DFT results

isolated neutral Cr–Y atom pair, different orbitals for different spins, lowest state found / scalar-relativistic ωB97M-V (remark: unlike r2SCAN's) / Nα − Nβ at R = 0.3 Å 1 / Nα − Nβ at R = 1.5 Å 3
regular Al–O bond near the interface between amorphous Al2O3 and amorphous HfO2 on top of it, 0.3 Å into the amorphous Al2O3 from interface 2, total charge 0, reaction: among the atoms of Al-O + H2, a step that breaks H-H and forms Hf-H, Hf-H and O-H / r²SCAN+rVV10 (remark: one path at one site in one model; not checked against measurements) / reaction energy, ΔE 0.99 eV
alpha-gallium sesquioxide [R-3c, No. 167], Cr interstitial / HSE06 hybrid DFT (remark: a lower state may be missing; less sure for a partly filled d or f shell; the host's gap may be too narrow; this method missed its lab check) / transition level (4+/3+) above Ev 0.50 eV / transition level (4+/3+) below Ec 4.14 eV / triple donor level (3+/2+) above Ev 3.83 eV / triple donor level (3+/2+) below Ec 0.80 eV
the gas-phase dissociative ionization e⁻ + NbCl4(NHMe) → NbCl4 + NHMe⁺ (rearranged) + 2 e⁻ / r²SCAN-D4//ωB97X-D3(BJ) (remark: not checked against measurements) / minimum energy thermochemically required for the reaction at 0 K 8.81 eV
a free-standing (001) film of 6 cation layers cut from polar orthorhombic (Pca21) ZrO2, polar axis c, at +1.5% biaxial strain, with 1 × (OH⁻ added on the positive face and H⁺ added on the negative face) per 27 Å² cell / r²SCAN+rVV10 (remark: not checked against measurements; rough, as the bare film leaves this phase) / energy of reaction of the pristine film with H2O, per charge pair formed on its faces (negative if exothermic) -1.337 eV
the bcc W(110) / 7 F atoms per nm² / bcc W(110) junction, listed from the bottom up, close-packed rows parallel / DFT (PBEsol) (remark: the same calculation in r2SCAN missed its lab check; an idealized interface; the parted faces rebuild) / lowest work of separation over all cuts 3.36 J m-2
α-cristobalite SiO2(101) with 2.4 OSiMe3 and 2.4 OH per nm², C atom (in C2H6N; bonded to 3 H and N; C-N 1.46 Å; one of 2 alike) of reacted Sn(NMe2)4 (split into C4H12N2Sn (with no bond to the surface), C2H6N (on Si) and C3H9N (with CH3 from the slab, with no bond to the surface)), coverage 0.61 per nm² / HSE06 ΔSCF on r²SCAN+rVV10 geometries (remark: not checked against measurements; one of several forms of this termination; other products may be lower) / ΔBE(C 1s) relative to C bound to 3 H and N in TDMASn vapor -0.26 eV
macedonite (lead(II) titanate), As at the O position, at the 1b Wyckoff position with 1 Ti nearest neighbours, average distance 1.76 Å / HSE06 hybrid DFT (remark: an unsure finite-size correction; the host's gap is unsure; not checked against measurements) / transition level (5+/3+) above Ev 1.21 eV / transition level (5+/3+) below Ec 1.94 eV
t-Hf0.5Zr0.5O2 (112) slab in vacuum (P42/nmc, 16 cation layers), indices in the a, b, c = 3.6, 3.6, 5.2 Å setting, Hf/Zr alternating plane by plane, adsorbate-free / r²SCAN+rVV10 (remark: not checked against measurements; it may have no barrier to the lower form; only metastable) / mean surface M–(μ_2-O) bond distance 2.02 Å / average Bader charge of surface O_2c -1.25 e / mean surface M–(μ_3-O) bond distance 2.11 Å / average Bader charge of surface O_3c -1.31 e
Si(110) surface with all other sites capped by H, band of the torsion of SiH bonded to Si (mixed with the bend of H bonded to two Si; one mode per cell) at the reacting site after the step SiH3* → SiH* + H2(g) (at two bonded surface atoms (Si-SiH3 and Si-H)), cell area 1.3 nm² / DFT (PBEsol) (remark: not checked against measurements; the product may have lower forms; rough, from few k-points) / infrared band strength per cell, summed over the two in-plane axes 16 km/mol
decomposition of surface-bound RuO(CH2CHCH2) to surface-bound Ru(CH2CHCH2) and oxygen adatom on Ru(0001) / harmonic transition-state theory on optB88-vdW//rev-vdW-DF2 (remark: the same calculation in rev-vdW-DF2 missed its lab check on barriers) / log10 of the forward rate constant in s⁻¹ at 200 °C 10.1 / log10 of the forward rate constant in s⁻¹ at 300 °C 10.7 / log10 of the forward rate constant in s⁻¹ at 400 °C 11.2 / lg(k_rev/s⁻¹) at 300 °C, site-normalised, unit coverages 7.0
Si-Si bond oxidation in an aqueous medium with HO2⁻ as the oxidant (silicon represented by a SiH2(OH)-SiH(SiH3)2 cluster), stepwise oxidation mechanism, 3 additional explicit waters, etchant concentration 1 mol/L / ωB97M-V/SMD//B3LYP-D4 (remark: this method missed its lab check) / Eel(reactant complex) − Eel(separated reactants) -72.2 kJ mol⁻¹ / electronic energy of the first transition state (Si-O bond formation) relative to the separated reactants -48.3 kJ mol⁻¹ / Eel(adduct intermediate) − Eel(separated reactants) -69.4 kJ mol⁻¹ / electronic energy of the second transition state relative to the separated reactants (Si-O forms, Si-Si breaks, O-O breaks and H transfer) -56.7 kJ/mol / relative electronic energy of the product complex (separated reactants set to zero) -587.3 kJ mol⁻¹
gas-phase encounter complex of HfI4 and Si(OCH3)(OSiH3)3 leading to Hf(CH3O)I3 and SiI(OSiH3)3, singlet; second reactant: a molecular model of a methoxy group; surface modeled: silica / ωB97X-D3(BJ) / r_Si–I (bond formed during the reaction) 3.76 Å / Si–I Mayer BO (bond made in the reaction) 0.00
the reaction HCl* → Cl* + H* on Mo(110) precovered with 10.7 O per nm², 1.12 nm² cell / harmonic transition-state theory on optB88-vdW//rev-vdW-DF2 (remark: the same calculation in rev-vdW-DF2 missed its lab check on clean surfaces' barriers; an adsorbed state may be short-lived; the layer has a lower arrangement that the search missed; the saddle is mainly another motion than the bond's breaking) / log10 of the forward rate constant in s⁻¹ at 200 °C 9.6 / log10 of the forward rate constant in s⁻¹ at 300 °C 10.1 / log10 of the forward rate constant in s⁻¹ at 400 °C 10.5
polar orthorhombic (Pca21) ZrO2 with Sc on 9.38% of the cation sites and V on 9.38% of the cation sites, stress-free, one quasi-random Zr26Sc3V3O64 cell, single domain, axis 1 the long one and 3 along the polarization as counted from fluorite / DFT (PBEsol) (remark: not checked against measurements; functionals disagree widely) / piezoelectric charge constant d33 -2.0 pm/V / effective piezoelectric coefficient d33,f of a clamped film along c -3.13 pm/V
(2×1)-reconstructed Ge(100) surface with one Ge–SH and one Ge–H per dimer, all Ge–SH on the same side of the row / r²SCAN on r²SCAN+rVV10 geometries / ion-clamped dielectric constant in the middle of a thin slab, in the out-of-plane direction 13.9